Simulation summary

* a-InGaZnO4, O atom (neighbours Ga at 1.93 Å (which has 5 O), Zn at 2.15 Å (4 O), In at 2.23 Å (6 O), In at 2.23 Å (4 O); 2.47 Å from the defect) at an O vacancy (charge +2; the missing O was bonded to 1 In, 1 Ga and 1 Zn; nearest metals Ga at 2.1 Å, Zn at 2.1 Å, In at 2.5 Å, Ga at 3.0 Å and Zn at 3.4 Å): HSE06 ΔSCF on r²SCAN geometries (remark: not checked against measurements; a learned potential made the glass; without the cell's charged background, about 0.2 eV higher per unit of positive charge) core-electron binding energy shift ΔCEBE of O 1s from the O mean in the defect-free film 0.45 eV